DFT results

The (0001) surface of Cs3Bi2I6Cl3 (space group P-3m1) was studied in band alignment in G0W0 (on r2SCAN's bands) (remark: the crystal distorts in a learned potential), where its IP (G0W0) equals 7.16 eV, its EA (G0W0) equals 3.72 eV, its G0W0 driving force for photocatalytic hydrogen evolution at pH 7 equals 0.31 eV, its OER overpotential χ(O₂) supplied by the G₀W₀ valence band edge at pH 7 equals 1.91 eV and its limiting driving force for water splitting at pH 7 on the most stable surface (G0W0) equals 0.31 eV.
Ba₄VN₄ (space group P1̄) was studied in r2SCAN, with faces that a learned potential relaxed and DFT didn't, where its formation energy of a 5 nm nanoparticle from MLIP-relaxed slabs (no DFT relaxation) equals -0.925 eV per atom.
Within DFT (r2SCAN), a neutral N vacancy in YTa2N4 (space group Cmcm) is found to have a net magnetic moment of the vacancy supercell relative to the pristine supercell of 0.00 μB.
Measurements on Cu3SbS3 (phase not stated) find a band gap of 1.83 eV (approximate value). Within DD-r2SCANH with spin-orbit coupling, gamma-Cu₃SbS₃ is found to have a calculated band gap Eg of 1.73 eV.
Mg₃N₂ (space group Pmma) was studied in r2SCAN+rVV10, where its total magnetic moment per atom equals 0.00 Bohr magnetons per atom.
Within DFT (r2SCAN), the (111) surface plane of Si(CN₂)₂ (space group Pn3̄m) is found to have an E_surf of 0.93 J/m^2.
Ga₂TeSe₂ (space group Cc) was studied in the study of doping limits (r2SCAN, against HSE06's band edges), where its VBM-referenced Fermi energy at the hole-doping limit equals -0.30 eV, its n-type doping limit (E_CBM − EF) equals 0.09 eV and its larger of the n-type and p-type doping limits equals 0.09 eV.
Zr₃GaC (space group Cmcm) was studied in DFT (r2SCAN) (remark: −1.23 eV and −1.32 eV on other faces), where its hydrogen adsorption energy calculated with the r²SCAN functional equals -0.79 eV.
NaTc₃P₂ (space group C2/m) was studied in DFT (r2SCAN), where its ΔEf equals -0.40 eV per atom.
Ag₂ZnSnTeSe₃ (space group Cm) (start: HSE06) was studied in GW (G0W0 from HSE06), where its calculated band gap Eg equals 0.76 eV.
As₂TeS₆ (space group C2/m) was studied in r2SCAN+D4, where its crystal density equals 4.05 g/cm^3, its energy relative to competing phases equals 167 meV/atom and its total density of states (TDOS) at EF equals 0.51 per eV per atom.
Within HSEsol, double perovskite Ba₂MgTeO₆ is found to have a ΔEf of -2.45 eV per atom.
Within r2SCAN+rVV10, Sc₄C₂I₅ (space group C2/m) is found to have a Wulff shape elongation of 1.62, a Wulff shape flatness of 1.158, a percentage area of the main crystallographic form in the equilibrium habit of 34 %, a weighted surface energy γ̄ (Wulff shape) of 0.27 J/m^2, a formation energy of a 5-nanometer particle of -1.060 eV per atom and an equilibrium crystal shape (ECS) sphericity Ψ of 0.84.
Within QSGW, SnSe₅ (space group C2/m) is found to have a calculated band gap Eg of 0.96 eV.
Within DFT (r2SCAN), MgCdTi₂O₆ (space group R3) is found to have a crystal density of 4.97 g/cm^3, an energy relative to competing phases of 10 meV/atom and a cohesive energy Ec of 5.80 eV per atom.
The (201̄) surface plane of Cu₂ScO₄ (space group C2/c) was studied in DFT (r2SCAN), where its E_surf equals 1.47 J/m^2.
ZnIn₂SnSb₄ (space group I4̄2m) was studied in hybrid DFT (HSE06), where its calculated band gap Eg equals 0.41 eV.
MgTeO₄ (space group P2/c) was studied in r2SCAN+rVV10, where its modulus of rigidity equals 88 GPa and its E-modulus equals 219 GPa.
In3Se4 (space group R-3m) was studied in optB86b-vdW, where its sliding energy barrier equals 1.81 meV/Å^2 and its interlayer sliding barrier (at the harder gap if there are two) equals 1.81 meV/Å^2.
Co₂Ge (space group Pnma) was studied in r2SCAN, from the Fermi surface, where its average Drude plasma frequency equals 3.26 eV.
The (101̄4) surface plane of ScTiN₂ (space group R3̄m) was studied in RPBE, where its RPBE adsorption energy of H equals 0.57 eV, its adsorption energy of OH calculated with the RPBE functional equals -0.679 eV and its RPBE adsorption energy difference ΔE_H − ΔE_OH equals 1.25 eV.
GaAlS₃ (space group Pnma) was studied in hybrid DFT (HSE06), where its volume per atom equals 21.0 Å³/atom.
Mg on Ga's site in AgGaTeS (space group Cc) was studied in the study of a defect (r2SCAN+rVV10, against HSE06's band edges), where its E_form (mid-gap Fermi level, growth conditions favoring the defect) equals 0.82 eV.
Within r2SCAN+U, the (001) surface plane of BaV₁₀O₁₇ (space group C2/c) is found to have a H adsorption energy at an anion site of -0.71 eV.